Computed values

Formula	Case	Functional	Remark	Energy change from the bare film (per pair of charges put on the faces, negative if favorable) [eV]
a free-standing (011) film of 8 cation layers cut from polar orthorhombic (Pca21) HfO2	polar axis c, with 1 × (O²⁻ added on the positive face and O²⁻ taken off on the negative face) per 37 Å² cell	LDA on r²SCAN+rVV10 geometries	not checked against measurements; includes the effect of the field from its faces' net charge; the bare film is only metastable; it may have no barrier to the lower form; only metastable	0.154